Calculated properties

compound, system, functional, nearest-neighbour Co–Ni spacing (minimum) [angstrom], nearest-neighbour Co–Al spacing (minimum) [angstrom], Bader charge of the Co solute [e], "grain boundary expansion relative to the clean boundary, measured along the boundary normal [angstrom]"
Σ5 (210)[001] symmetric tilt GB in CsCl-type NiAl with Co on Al sites, 2.73 solute atoms per nm², DFT-r2SCAN, 2.50, 2.64, -0.28, -0.06